DFT results

amorphous Al2O3 on amorphous InGaZn4O7, Zn atom (bonded to 3 O at 1.97 to 2.09 Å and 1 C at 2.04 Å; bonded to the added C; 3.8 Å into the amorphous InGaZn4O7 from the interface) at C on O's site with added H (charge 0; spin moment 1 μB; 1.4 Å into the amorphous InGaZn4O7 from the interface) in a stack; PBEsol ΔSCF on HSE06 geometries (remark: atoms' shifts narrowly missed their lab check; one small model of the interface; includes a wider rearrangement of the stack; a lower structure may be missing); initial-state part of the Zn 2p shift (relative to the mean line inside the amorphous InGaZn4O7 without the defect): 0.31 eV; final-state (screening) part of the Zn 2p shift (relative to the mean line inside the amorphous InGaZn4O7 without the defect): -0.41 eV